compound  symmetry  case  method  computed minimum direct band gap [eV]
Ti2N2O  Cc  -  HSE  2.473
HfSiO4  Pmma  -  PBE0@PBE  6.725
InS  -  sheet, +0.75% uniaxial strain in its plane, at right angles to a shortest lattice vector  GGA-PBE  1.713
antifluorite Li2Se  -  (110) biaxial strain, ε = +1.5%  GGA-PBE  3.233